Formula	Symmetry	Functional	Magnetic moment [μ_B/atom]
Hf5N6	R-3m	DFT-r2SCAN	0.00
PdO2 (palladium(IV) oxide)	P-3m1	rev-vdW-DF2	0.00
K3Br2Cl	I4/mmm	DFT-r2SCAN	0.00
PdPtSn2	P-3m1	DFT-r2SCAN	0.00